metathesis reaction HfCl₄(g) + SiH₃N(CH₃)₂(g) → Hf(N(CH₃)₂)Cl₃(g) + SiH₃Cl(g) | r2SCAN-D4//ωB97X-D3(BJ) (remark: not checked against measurements) | reaction enthalpy at 298 K 21.8 kJ/mol
gas-phase ligand exchange Cu(iPr-amd) + Al(CH3)2Cl → CuCl + Al(iPr-amd)(CH3)2, iPr-amd: N,N'-diisopropylacetamidinate | PW6B95-D3(BJ)//ωB97X-D3(BJ) (remark: not checked against measurements) | reaction enthalpy at 298 K -95.8 kJ/mol
gas-phase reaction Ru(EtCp)(dmpd) → Ru(dmpd) + EtCp, dmpd: 2,4-dimethylpentadienyl | rev-vdW-DF2//PBE0-D3(BJ) (remark: not checked against measurements) | reaction enthalpy at 298 K 495.6 kJ/mol
gas-phase reaction B(OEt)3 + NH3 → B(NH2)(OEt)2 + EtOH | PBE0-D3(BJ) (remark: not checked against measurements) | reaction enthalpy at 298 K 33.4 kJ/mol | reaction entropy at 298 K and 1 bar 40 J/(mol K)
gas-phase ligand exchange Rh(MeCp)(chd) + AlH3 → RhH(chd) + AlH2(MeCp), chd: 1,3-cyclohexadiene | PW6B95-D3(BJ)//ωB97X-D3(BJ) (remark: not checked against measurements) | reaction enthalpy at 298 K 142.4 kJ/mol
the gas-phase reaction Si(OiPr)4 + H2S → Si(OiPr)3(SH) + iPrOH | r2SCAN-D4//PBE0-D3(BJ) (remark: not checked against measurements) | reaction enthalpy at 298 K 58.6 kJ/mol
the gas-phase protolysis Rh(Me-amd)(CO)2 + CH3OH → Rh(CH3O)(CO)2 + HMe-amd, HMe-amd: N,N'-dimethylacetamidine, Me-amd: N,N'-dimethylacetamidinate | ωB97M-V//ωB97X-D3(BJ) (remark: this method missed its lab check on transition metals' reaction enthalpies) | reaction enthalpy at 298 K 125.2 kJ/mol | Gibbs energy of reaction at 100 °C and 1 bar 111.6 kJ/mol | Gibbs energy of reaction at 200 °C and 1 bar 107.5 kJ/mol | Gibbs energy of reaction at 300 °C and 1 bar 103.3 kJ/mol | Gibbs energy of reaction at 400 °C and 1 bar 99.0 kJ/mol
gas-phase conversion of MoOCl₄ to MoO(HCOO)Cl₃ via protonolysis by HCOOH with release of HCl | PBE0-D3(BJ)//ωB97X-D3(BJ) (remark: the same calculation in ωB97M-V missed its lab check on transition metals' reaction enthalpies) | reaction enthalpy at 298 K 10.1 kJ/mol
formation of WO(SiCl₃)Cl₃ from WOCl₄ and SiCl₂ via gas-phase insertion | CCSD(T)//ωB97X-D3(BJ) (remark: the same calculation in ωB97M-V missed its lab check on transition metals' reaction enthalpies) | reaction enthalpy at 298 K -162.0 kJ/mol
the gas-phase reaction Hf(iBu)(OMe)3 → HfH(OMe)3 + Me2C=CH2 | ωB97M(2)//PBE0-D3(BJ) (remark: not checked against measurements) | reaction enthalpy at 298 K 103.4 kJ/mol
gas-phase reaction RuHI2 → RuI + HI | CCSD(T)//PBE0-D3(BJ) (remark: not checked against measurements; spin-orbit coupling is treated only roughly; the program warned about an electronic state) | reaction enthalpy at 298 K 220.6 kJ/mol
gas-phase reaction NHNH → NHN + H | ωB97M-V//PBE0-D3(BJ) (remark: not checked against measurements) | reaction enthalpy at 298 K 263.2 kJ/mol